First-principles data

r2SCAN+rVV10 predicts that Cd3Zr3N in Fd-3m has a total magnetic moment per atom of 0.00 μ_B/atom. r²SCAN predicts that Rh6BaB4 in P6/mmm has an E_form of -0.43 eV per atom. a hydrogen-like model (on r2SCAN's band mass) predicts that a Zr dopant on a Ga site in AlGa3O6 in P-1 (remark: a hydrogen-like estimate) has a deepest defect energy level above the VBM or below the CBM, whichever is closer (DFT-HSE06) of 0.04 eV and an ionisation energy of the Zr donor (E_CBM − ED) from HSE06 of 0.04 eV. rev-vdW-DF2 predicts that Ga2MgSe4 in R-3m has a mass density of 4.63 g/cm3 and an energy relative to the most stable decomposition products of 12 meV/atom.